| crystal | symmetry | system | method | shortest P-Ru interatomic distance [Å] | off-center displacement of P [Å] |
|---|---|---|---|---|---|
| ruthenium | P6₃/mmc | Ti_Ru–P_Ru defect pair, supercell of 96 sites, pair distance 2.78 Å, ideal sites 2.71 Å apart, 4 shared host neighbours | r2SCAN | 2.56 | 0.14 |